{"compound": "aqueous oxidation of the Si-P bond of SiH2(OH)-PH2 (a cluster model of phosphorus-doped silicon) by H2O2 with F⁻", "system": "3 further explicit waters, etchant at 1 mol/L, its parts already together, an alternative to the lowest path found, multistep oxidation", "method": "PBE0-D3(BJ)/SMD//B3LYP-D4", "remark": "this method missed its lab check", "Gibbs energy barrier at 25 °C (largest rise from the reactants or any minimum reached first) [kJ/mol]": 75.5}
{"compound": "hydrolysis of the Ge-Ge bond in Ge(GeH3)(OH)2-GeH3 (a cluster model of germanium) in aqueous solution", "system": "1 further explicit water, in pure water, direct path with no adduct", "method": "ωB97M-V/SMD//B3LYP-D4", "remark": "this method missed its lab check; ωB97M-V's barriers for Ge and SiGe are far above those from measured etch rates", "Gibbs energy barrier at 25 °C (largest rise from the reactants or any minimum reached first) [kJ/mol]": 153.3, "log10 of the Eyring rate per bond in s⁻¹ (25 °C, in pure water)": -14.1}
{"compound": "the aqueous cleavage of the Si-N bond of Si(NH2)(OH)2-NHSiH3 (a cluster model of silicon nitride) by water (helped by H3PO4)", "system": "3 further explicit waters, etchant at 1 mol/L, associative path", "method": "PBE0-D3(BJ)/SMD//B3LYP-D4", "remark": "this method missed its lab check; another of the molecules may react from a side branch more easily; ωB97M-V's Si-N barriers are far below those from measured etch rates", "Gibbs energy barrier at 25 °C (largest rise from the reactants or any minimum reached first) [kJ/mol]": 38.8, "log10 of the Eyring rate per bond in s⁻¹ (25 °C, 1 mol/L of etchant)": 6.0}
{"compound": "aqueous cleavage of the Si-O bond of Si(OSi(OH)3)2(OH)-OSi(OH)3 (a cluster model of SiO2) by water (helped by H3PO4)", "system": "3 further explicit waters, etchant at 1 mol/L, an alternative to the lowest path found, associative path", "method": "ωB97M-V/SMD//B3LYP-D4", "remark": "this method missed its lab check", "Gibbs energy barrier at 25 °C (largest rise from the reactants or any minimum reached first) [kJ/mol]": 87.1}